First-principles data

formula & symmetry & case & theory & result \\
\hline
LaRuNAs & P4/nmm & - & r2SCAN meta-GGA & lattice constant a 4.080 Å; lattice constant c 8.315 Å; density 7.892 g/cm³; mean distance to the nearest neighbour 2.130 Å; shortest distance between two atoms 1.881 Å \\
In₂AlNP₂ & Imm2 & - & HSE06 hybrid DFT & lattice constant a 3.759 Å; lattice constant b 3.932 Å; lattice constant c 15.97 Å; density 4.680 g/cm³; mean distance to the nearest neighbour 2.276 Å; shortest distance between two atoms 2.034 Å \\
Rb₂Cu₂STe & Amm2 & N_S defect, substitution level 1/6 & HSE06 hybrid DFT & lattice constant a 5.219 Å; lattice constant b 5.305 Å; lattice constant c 15.21 Å; mean distance from the doped site to its 2 nearest neighbours 1.834 Å; change in volume per atom -1.150 % \\
CdCN2 & R-3m & Ga substituting for Cd, 6.25% Ga & r2SCAN meta-GGA & lattice constant a 3.529 Å; lattice constant c 14.51 Å; mean distance from the doped site to its 6 nearest neighbours 2.105 Å; change in volume per atom -1.317 % \\
Ca₄Au₅In & P4/mmm & - & r2SCAN meta-GGA & lattice constant a 3.603 Å; lattice constant c 17.57 Å \\
A15 Mo3Ge & Pm-3n & Sr substituting for Mo, 1 in 24 & r2SCAN meta-GGA & lattice constant a 4.974 Å; mean distance from the doped site to its 14 nearest neighbours 2.957 Å; change in volume per atom 2.400 % \\
Ac2PH2Br & P-3m1 & Se substituting for Br, 1 in 4 & r2SCAN meta-GGA & lattice constant a 4.307 Å; lattice constant c 8.297 Å; mean distance from the doped site to its 12 nearest neighbours 3.298 Å; change in volume per atom -1.450 % \\
ordered Ta₀.₇₅Nb₀.₂₅Mo & P4/mmm & - & r2SCAN meta-GGA & lattice constant a 4.549 Å; lattice constant c 6.435 Å \\
MgLa2GeO6 & R-3 & Ta substituting for Mg, 1 in 4 & r2SCAN meta-GGA & lattice constant a 5.585 Å; lattice constant c 13.28 Å; mean distance from the doped site to its 6 nearest neighbours 2.148 Å; change in volume per atom 1.952 % \\
InS & Pnnm & Bi_S defect, substitution level 1/16 & r2SCAN meta-GGA & lattice constant a 4.949 Å; lattice constant b 10.58 Å; lattice constant c 4.002 Å; mean distance from the doped site to its 3 nearest neighbours 2.865 Å; change in volume per atom 5.411 % \\
YSc₂CuAl₃Ge₂ & Amm2 & - & r2SCAN meta-GGA & lattice constant a 4.026 Å; lattice constant b 11.86 Å; lattice constant c 6.784 Å; density 4.803 g/cm³; mean distance to the nearest neighbour 2.632 Å; shortest distance between two atoms 2.514 Å \\
Nb₃Cr & Fm3̄m & - & r2SCAN meta-GGA & lattice constant a 6.393 Å \\
Hf₃Fe₈Ga & Cm & - & r2SCAN meta-GGA & lattice constant a 8.516 Å; lattice constant b 4.917 Å; lattice constant c 8.502 Å \\
Sr₂LaTaO₆ & P2₁/c & Ca_La defect, substitution level 1/4 & r2SCAN meta-GGA & lattice constant a 5.871 Å; lattice constant b 6.050 Å; lattice constant c 10.21 Å; mean distance from the doped site to its 6 nearest neighbours 2.351 Å; change in volume per atom -1.200 % \\
ZrTiSi & P31m & - & r2SCAN meta-GGA & lattice constant a 7.031 Å; lattice constant c 3.703 Å \\
Ta5MoN6 & P-6 & - & r2SCAN meta-GGA & lattice constant a 5.192 Å; lattice constant c 5.799 Å \\
As5Te7I & P1 & - & rev-vdW-DF2 & lattice constant a 4.039 Å; lattice constant b 7.444 Å; lattice constant c 13.69 Å \\
In₅PAs₂Sb₂ & I4̄m2 & - & r2SCAN meta-GGA & lattice constant a 4.433 Å; lattice constant c 31.03 Å; density 5.438 g/cm³; mean distance to the nearest neighbour 2.689 Å; shortest distance between two atoms 2.610 Å \\
Mg2Cd5Te7 & R3m & As substituting for Te (site 6 of 7), 1 in 21 & r2SCAN meta-GGA & lattice constant a 4.605 Å; lattice constant c 78.76 Å; mean distance from the doped site to its 4 nearest neighbours 2.604 Å; change in volume per atom -1.129 % \\
Zn₂Si₂PAs₃ & C2 & In_Si defect, substitution level 1/12 & r2SCAN meta-GGA & lattice constant a 12.19 Å; lattice constant b 5.569 Å; lattice constant c 5.562 Å; mean distance from the doped site to its 4 nearest neighbours 2.560 Å; change in volume per atom 1.373 % \\
KSrNb₂O₆ & Cmmm & - & r2SCAN meta-GGA & lattice constant a 8.032 Å; lattice constant b 8.037 Å; lattice constant c 4.012 Å \\
LaZnRhGe₂ & I4̄m2 & - & r2SCAN meta-GGA & lattice constant a 4.207 Å; lattice constant c 10.71 Å \\
VW2Ge3Si3 & I4mm & - & r2SCAN meta-GGA & lattice constant a 3.242 Å; lattice constant c 23.96 Å; density 9.508 g/cm³; mean distance to the nearest neighbour 2.591 Å; shortest distance between two atoms 2.516 Å \\
α-Y₂NCl₃ & - & O_Cl defect (3-fold site), substitution level 1/12 & HSE06 hybrid DFT & lattice constant a 12.53 Å; lattice constant b 6.650 Å; lattice constant c 6.161 Å; mean distance from the doped site to its 3 nearest neighbours 2.186 Å; change in volume per atom -2.669 % \\